crystal	space group	functional	result	experimental value
Pd₅AuGa₆	Cmmm	r²SCAN	ρλ along the worst axis 11.6 ×10⁻¹⁶ Ω m²	-
La(SO₄)Cl	P2₁/c	r²SCAN	shear modulus G 24.8 GPa; E 64.4 GPa; Poisson's ratio ν 0.30; D_calc 4.09 g cm⁻³; bulk modulus under hydrostatic loading 52.4 GPa; universal anisotropy index A^U 0.27	-
Mg₄AuSn₂	Cmmm	r²SCAN	average partial charge on magnesium by Bader partitioning 1.50 e; average partial charge on gold by Bader partitioning -2.78 e; average partial charge on tin by Bader partitioning -1.62 e	-
U3O8	Cmmm	r²SCAN+U	formation energy relative to the convex hull 6 meV atom⁻¹; D_calc 8.28 g cm⁻³	U3O8 (orthorhombic, Amm2): density = 8.34 g/cm³ (empirical density)
Tl2CuUBr8	P2/m	r²SCAN+U	shortest Cu–Br distance 2.27 angstrom; shortest U–Br distance 2.71 angstrom; shortest Tl–Br distance 3.23 angstrom	-
C₄H₈ClNO₂S	P2₁/c	r²SCAN with spin–orbit coupling	r2SCAN gap with SOC 3.71 eV	-
C₈H₁₂Cl₄N₄Sn	P2₁/c	r²SCAN+rVV10	average partial charge on tin by Bader partitioning 1.93 e; average partial charge on carbon by Bader partitioning 0.41 e; average partial charge on nitrogen by Bader partitioning -1.32 e; average partial charge on hydrogen by Bader partitioning 0.15 e; average partial charge on chlorine by Bader partitioning -0.44 e	-
Ta₂VPd₈	C2/m	r²SCAN	largest on-site spin moment (sphere-integrated) 1.98 Bohr magnetons	-